Computed values

Crystal & Space group & System & Functional & Isomer shift of ⁹⁹Ru [mm/s] \\
\hline
Li$_2$CaGd$_3$Ru$_2$O$_{12}$ & P1 & element: Ru & r²SCAN, calibrated & 0.20 \\